LaCrP2O8 (P-3, trigonal), neutral O vacancy (3-fold site), pure-element reservoirs, 36-atom supercell by PBEsol → energy of formation 4.2 eV
Cr6AlP (Pm-3, cubic) by GAM → density of states N(E) averaged over approximately EF ± 0.4 eV 0.696 states/eV per atom
Sc2Cu10Ga13Si (Cm, monoclinic) by PBEsol → density of states N(E) averaged over approximately EF ± 0.4 eV 0.266 states/eV per atom
EuZnSbF, (100) film, about 8 Å thick, with As for the outermost Sb by HSE06 → max. atomic spin moment ms 6.845 μ_B
CsInBiH (P3m1, trigonal) by HSE06 → formation enthalpy -0.3 eV atom⁻¹
SnO2 (P-3m1), sheet, 3 layers by r2SCAN+D3(BJ) → cleavage energy Ecl 0.3 J m-2
ZrTi2Nb2N5 (I4mm, tetragonal), As substitutional on N (next to 5 Ti and 1 Zr), 1 of 25 replaced by HSE06 → density of states N(E) averaged over approximately EF ± 0.4 eV 0.233 states/eV per atom
Ir2AuZn3 (Cmmm, orthorhombic), neutral Ir vacancy, 24-atom host supercell by HISS → density of states N(E) averaged over approximately EF ± 0.4 eV 0.197 states/eV per atom